Computed values

Calculations on chalcopyrite AgGaTe$_2$ (101)/orthorhombic Sb$_2$S$_3$ (100) with r2SCAN+rVV10 with HSE06 band edges yield a VBO (film − the substrate) of 0.796 eV and a CBO (film − the substrate) of 0.0694 eV.
With r2SCAN+rVV10 with HSE06 band edges, we obtain for P63/mmc BN(0001) on I4/mmm CaO2(001) a VBO (film − the substrate) of -0.0870 eV and a CBO (film − the substrate) of 0.320 eV.